Calculated properties

When the aqueous oxidation of the Ge-H bond of GeH(GeH3)2-H (a cluster model of germanium) by H2O2 with H3O⁺ (3 further explicit waters, etchant at 1 mol/L, its parts already together, one-step oxidation) is calculated with LC-ωPBE-D3(BJ)/SMD//B3LYP-D4 (remark: this method missed its lab check; ωB97M-V's barriers for Ge and SiGe are far above those from measured etch rates), the Gibbs energy barrier at 25 °C (largest rise from the reactants or any minimum reached first) is 141.2 kJ/mol and the log10 of the Eyring rate per bond in s⁻¹ (25 °C, 1 mol/L of preassociated etchant) is -11.9.

When gas-phase CH$_2$F⁺ formation via e⁻ + CHF$_2$CF$_2$CH$_2$F → CHF$_2$CF$_2$ + CH$_2$F⁺ + 2e⁻ (parent molecule: 1,1,2,2,3-pentafluoropropane) is calculated with CCSD(T)//ωB97X-D3(BJ), the thermochemical threshold energy at 0 K is 13.07 eV.

When Ge_In + H near the a-Al$_2$O$_3$/bixbyite-In$_2$O$_3$(001) interface (3.7 Å into the bixbyite In2O3 from interface 1) is calculated with DFT-HSE06 (remark: one site in one model), the net spin moment (charge state +2) is 0.00 μB.

When the solute Cu on the (0001) surface of Ru (space group P63/mmc) (unreconstructed, with the B step (close-packed, with a triangular microfacet), on the vicinal (01-19) surface with terraces 10.5 Å wide on average, between A and B steps in turn, one Cu per 8.1 Å of step, with Cu in place of a top-layer Ru atom at the step's foot) is calculated with DFT-PBEsol (remark: converged only to about 0.04 eV), the change in the work function from the clean surface's is -0.02 eV.

We ran DFT-r2SCAN on an O atom (bonded to 4 In; 3.10 Å from the defect) at interstitial H (charge +1; as a hydroxyl; nearest metals Zn at 2.4 Å, Zn at 2.4 Å, In at 2.5 Å, Zn at 2.8 Å and In at 2.9 Å) in amorphous In-Ga-Zn-O (In:Ga:Zn = 5:1:6) (remark: such values missed their lab check; a learned potential made the glass) and found that its quadrupole coupling C_Q of ¹⁷O is 3.92 MHz and its field-gradient asymmetry η is 0.52.

We ran r2SCAN+rVV10 on Pt(MeCp)Me3 adsorbed on bare C54-TiSi2(001) (coverage 0.64 per nm², intact) (remark: partly dissociated, with a bond stretched by over 18%; the thin slab distorts; the surface is metastable, as it has a lower form; at best metastable, as a reacted form is lower in r2SCAN+rVV10) and found that its deformation energy of the surface is 1.28 eV, its deformation energy of the adsorbate is 3.69 eV, its interaction energy of the deformed adsorbate and surface is -7.96 eV and its nonlocal dispersion term of the adsorption energy is -0.90 eV.

When a nearest-neighbor $\mathrm{Sn_{Ga}}$–$\mathrm{Vac_{Zn}}$ pair in InGaZnO$_4$ (space group #10) (with its cations ordered, in its lowest form at each charge) is calculated with DD-r2SCAN (remark: not checked against measurements), the relaxation volume (charge -1, Fermi level at the valence band top) is 6.4 Å³, the relaxation volume (charge -1, Fermi level at the conduction band bottom) is 2.7 Å³, the slope of the formation energy with tensile biaxial strain in the (001) plane (charge -1, Fermi level at the valence band top) is -147 meV/% and the slope of the formation energy with tensile strain under uniaxial stress along [100] (charge -1, Fermi level at the valence band top) is -45 meV/%.

We ran transition-state theory on ωB97M-V//r2SCAN+rVV10 on bis(ethylcyclopentadienyl)ruthenium adsorbed on a full inhibitor layer of dichlorodimethylsilane (bound by SiMe2Cl2 + H* → SiC2H6Cl* + HCl; 2.8 per nm²) on OH-terminated amorphous SiO$_2$ (4.1 OH nm⁻²) (1.45 nm² cell, gas at 10 Pa) (remark: not checked against measurements; one patch of a glass that a learned potential made; the slab has a lower form; with estimated vibrations) and found that its log10 of the equilibrium fractional coverage by the intact molecule, ignoring reactions (250 °C) is -8.1.

We ran ωB97M-V/SMD//B3LYP-D4 with 12 explicit outer waters on the [Mn(C$_3$H$_4$N$_2$)(H$_2$O)$_5$]2+ cation in aqueous media (octahedral, sextet, ligand bound by 1 ring N, protonated at ring N; ligand, in any protonation state: pyrazole) and found that its total intrinsic atomic orbital charge on the outer waters is 0.51 e.

We ran optB88-vdW//rev-vdW-DF2 on the reaction Al(CH3)2Cl2* → Al(CH3)2Cl* + Cl* on Al-terminated Al3Ta(110) (remark: the same calculation in rev-vdW-DF2 missed its lab check; an earlier saddle may be higher) and found that its activation barrier from the adsorbed reactant is 0.61 eV.

We ran r2SCAN+rVV10 on a gain peak (mostly the antisymmetric N-C stretch of CH3 bonded to N) in the infrared difference spectrum (after less before, reacting groups only, field normal to the surface, 20 cm-1 line width) of the step Ge-H* + Hf(NMe2)4 → Ge-Hf(NMe2)3* + HNMe2 on Ge(100)-(2×1), with one H on each dimer atom (1.3 nm² cell) (remark: the product may have lower forms) and found that its harmonic wavenumber is 1181 cm-1.

When the reaction HfCp(NMe2)3 → C11H22HfN3* + H* (by C-H scission; HfCp(NMe2)3 = (cyclopentadienyl)tris(dimethylamido)hafnium) at a full inhibitor layer of 1-hexyne (bound by BuCCH → C6H9* + ½ H2; 6.1 per nm²), less one molecule per cell, on clean Cu(111) (1.48 nm² cell, gas at 10 Pa) is calculated with transition-state theory on optB88-vdW//r2SCAN+rVV10 (remark: not checked against measurements; a surface atom is drawn up, over an unknown barrier; from a constrained structure, not a true saddle; the final products' energy is unknown; with estimated vibrations), the log10 of the net rate per site in s⁻¹, ignoring competing reactions (150 °C) is -28.9, the log10 of the net rate per site in s⁻¹, ignoring competing reactions (250 °C) is -23.9 and the log10 of the net rate per site in s⁻¹, ignoring competing reactions (350 °C) is -20.5.

When CHNCC adsorbed on Al/Co-terminated CoAl(110) is calculated with rev-vdW-DF2, the shortest bond from adsorbate C to surface Co is 1.82 Å, the shortest bond from adsorbate C to surface Al is 2.17 Å, the C-C bond length within the adsorbate is 1.33 Å, the longest C-N bond length within the adsorbate is 1.35 Å and the C-H bond length within the adsorbate is 1.10 Å.

We ran DFT-PBEsol on polar orthorhombic (Pca21) HfO$_2$ with Bi on 6.25% of the cation sites and compensating vacancies on 1.56% of the O sites (stress-free, one quasi-random Hf30Bi2O63 cell, uniform polarization reversal with oxygen crossing the cation planes, through Pbcm) (remark: not checked against measurements) and found that its switching barrier is 158.5 meV per formula unit, its energy of the reversed state relative to the start, with the dopants left in place is 1.7 meV per formula unit and its spontaneous polarization (half the charge switched along c) is 67.4 μC/cm².

We ran LAK + Boltzmann transport with a constant mean free path on Na$_2$HgPb (space group #63) (r2SCAN structure, axes c < b < a) (remark: the same calculation in r2SCAN missed its lab check; so anisotropic that a polycrystal's value can lie far from the mean) and found that its apparent carrier density from the size of the mean Hall coefficient at 295 K is 0.0724 ×10²² cm⁻³ and its Hall mobility at 295 K per nm of mean free path is 9.45 cm²/(V s).

When the gas-phase protolysis RhCp(CO)2 + N2H4 → Rh(NH2NH)(CO)2 + CpH is calculated with r2SCAN-D4//ωB97X-D3(BJ) (remark: the same calculation in ωB97M-V missed its lab check on activation energies), the activation enthalpy at 298 K (from separated reactants, singlet path) is 95.7 kJ/mol.